Calculated properties

an independent-particle absorption spectrum (r2SCAN+rVV10, shifted to G0W0's gap) predicts that Ca1 Cl4 Ge1 La2 (No. 164) has a polarization-dependent absorption edge shift of 0.49 eV, a maximum theoretical power conversion efficiency (PCE) of a solar absorber layer 500 nm thick of 22.9 %, an abs. coeff. (1064 nm) of 17.24 per μm, a birefringence at a wavelength of 1064 nm of 0.472, a n(1064 nm) of 2.77 and a calculated energy of the absorption threshold above the fundamental gap of 0.18 eV.

r2SCAN+rVV10 with independent particles and G0W0's gap gives ordered Ta₀.₅Nb₀.₅TeI (No. 8) (gap: G0W0, wavelength: 1064, thickness: 500) a polarization-dependent absorption edge shift of 0.00 eV and an electronic contribution to the relative permittivity at the independent-particle level of 13.19.

r2SCAN with independent particles and G0W0's gap predicts that B1 Mo2 O12 Sb3 (No. 1) (gap: G0W0, wavelength: 589, thickness: 500) has a polarization-dependent absorption edge shift of 0.26 eV, an abs. coeff. (589 nm) of 0.00 per μm, a maximum theoretical power conversion efficiency (PCE) of a solar absorber layer 500 nm thick of 0.0 %, an electronic contribution to the relative permittivity at the independent-particle level of 4.20 and a Vd of 23.5.

r2SCAN with independent particles and HSE06's gap gives lithium magnesium gallium phosphide (LiMg₄GaP₄) (No. 12) (gap: HSE06, wavelength: 589, thickness: 500) a polarization-dependent absorption edge shift of 0.65 eV, an abs. coeff. (589 nm) of 0.87 per μm, a maximum theoretical power conversion efficiency (PCE) of a solar absorber layer 500 nm thick of 15.2 % and an electronic contribution to the relative permittivity at the independent-particle level of 8.10.

r2SCAN with independent particles and HSE06's gap predicts that lithium mercury oxide (LiHgO) (No. 12) has a polarization-dependent absorption edge shift of 0.96 eV.

r2SCAN+D4 with independent particles and HSE06's gap gives I1 Sb1 Te1 (No. 12) a polarization-dependent absorption edge shift of 0.15 eV.

r2SCAN+rVV10 with independent particles and HSE06's gap gives MgNb2O6 (Pbcn) (gap: HSE06, wavelength: 589, thickness: 500) a polarization-dependent absorption edge shift of 0.03 eV, an abs. coeff. (589 nm) of 0.00 per μm, an electronic contribution to the relative permittivity at the independent-particle level of 4.62 and a Vd of 29.6.

r2SCAN+rVV10 with independent particles and HSE06's gap gives P5 S3 Zn1 (No. 2) (gap: HSE06, wavelength: 589, thickness: 500) a polarization-dependent absorption edge shift of 1.24 eV, an abs. coeff. (589 nm) of 4.43 per μm, a maximum theoretical power conversion efficiency (PCE) of a solar absorber layer 500 nm thick of 30.2 % and an electronic contribution to the relative permittivity at the independent-particle level of 8.00.

r2SCAN with independent particles and HSE06's gap gives Y2TiSiO7 (Cm) (gap: HSE06, wavelength: 589, thickness: 500) a polarization-dependent absorption edge shift of 0.03 eV, an abs. coeff. (589 nm) of 0.00 per μm, an electronic contribution to the relative permittivity at the independent-particle level of 3.27 and a Vd of 44.9.

an independent-particle absorption spectrum (r2SCAN+rVV10, shifted to G0W0's gap) gives GeTe (Pnma) a polarization-dependent absorption edge shift of 0.10 eV, a maximum theoretical power conversion efficiency (PCE) of a solar absorber layer 500 nm thick of 13.4 %, an abs. coeff. (1064 nm) of 0.41 per μm, a birefringence at a wavelength of 1064 nm of 0.903, a n(1064 nm) of 4.49 and a calculated energy of the absorption threshold above the fundamental gap of 0.65 eV. When GeTe (R3m) is measured, the refractive index is 6.

an independent-particle absorption spectrum (r2SCAN, shifted to G0W0's gap) gives lithium lanthanum antimonide (Li₃LaSb₂) (No. 164) a polarization-dependent absorption edge shift of 0.02 eV, a maximum theoretical power conversion efficiency (PCE) of a solar absorber layer 500 nm thick of 5.0 %, an abs. coeff. (1064 nm) of 0.00 per μm, a birefringence at a wavelength of 1064 nm of 0.242, a n(1064 nm) of 4.07 and a calculated energy of the absorption threshold above the fundamental gap of 0.83 eV.

r2SCAN with independent particles and HSE06's gap predicts that I2 O1 Ta1 (No. 12) has a polarization-dependent absorption edge shift of 0.23 eV.

r2SCAN with independent particles and G0W0's gap gives B2 Na1 O6 Ta1 (No. 148) (gap: G0W0, wavelength: 589, thickness: 500) a polarization-dependent absorption edge shift of 0.00 eV, an abs. coeff. (589 nm) of 0.00 per μm, an electronic contribution to the relative permittivity at the independent-particle level of 3.04 and a Vd of 52.9.

r2SCAN with independent particles and HSE06's gap gives rubidium potassium tungsten oxide (RbKWO₄) (No. 12) (gap: HSE06, wavelength: 589, thickness: 500) a polarization-dependent absorption edge shift of 0.16 eV, an abs. coeff. (589 nm) of 0.00 per μm, an electronic contribution to the relative permittivity at the independent-particle level of 2.90 and a Vd of 43.1.

r2SCAN+rVV10 with independent particles and HSE06's gap predicts that Cs3S4I9 (P2) (gap: HSE06, wavelength: 589, thickness: 500) has a polarization-dependent absorption edge shift of 0.40 eV, an abs. coeff. (589 nm) of 0.00 per μm, a maximum theoretical power conversion efficiency (PCE) of a solar absorber layer 500 nm thick of 8.9 % and an electronic contribution to the relative permittivity at the independent-particle level of 4.66.

r2SCAN+rVV10 with independent particles and HSE06's gap gives rock-salt BaO (Fm-3m) (gap: HSE06, wavelength: 589, thickness: 500) a polarization-dependent absorption edge shift of 0.00 eV, an abs. coeff. (589 nm) of 0.00 per μm, an electronic contribution to the relative permittivity at the independent-particle level of 3.71 and a Vd of 26.4. As measured, BaO (Fm-3m) has an electronic permittivity of 4 (square of refractive index).